DFT results

With hybrid DFT (HSE06), we obtain for a carbon–fluorine defect pair (C_{O}–F_{O}) in cubic In2O3 (charge 0, spin 1/2, about C1 symmetry, nucleus: In with 5 O at 2.18 to 2.21 Å and 1 C at 2.33 Å, 2.33 Å from the atom with the most spin) (remark: this charge is never the stable one; the isotropic part lacks core polarization) an indium-115 isotropic HFC constant of 380 MHz and a ¹¹⁵In dipolar hyperfine coupling T (A∥ = A_iso + 2T) of 38.1 MHz.